DFT results

MoNi2 in P6/mmm was studied in EAM (force field) (remark: without LO-TO splitting), where its highest phonon wavenumber at q = 0 (without LO–TO splitting) equals 259 cm⁻¹. Within HISS, La4Zr in R-3m (at 2 GPa) is found to have a N(E) within ~0.2 eV of E_F of 1.138 states/eV per atom. PtRu3 in Pm-3m was studied in TPSS, where its formation energy equals 0.06 eV/atom. TiAuZn2 in Fm-3m was studied in hybrid DFT (HSE06) (remark: without LO-TO splitting), where its highest phonon wavenumber at q = 0 (without LO–TO splitting) equals 241 cm⁻¹.